{"formula": "Sr5Si2Se", "sg": "P4/mmm, #123", "xc": "GGA-PBE", "formation energy [eV/atom]": -0.58}
{"formula": "MnCoAl2", "sg": "P4/mmm, #123", "xc": "GGA-PBEsol", "formation energy [eV/atom]": -0.43}
{"formula": "Cs2SnPbCl3Br3", "sg": "Pm, #6", "xc": "SCAN", "remark": "doubtful: it includes the strain energy of another functional's geometry", "formation energy [eV/atom]": -1.60}
{"formula": "Zn6P3I2Br", "sg": "P31m, #157", "xc": "PET-OMAD-S (machine-learned potential)", "formation energy [eV/atom]": -0.34}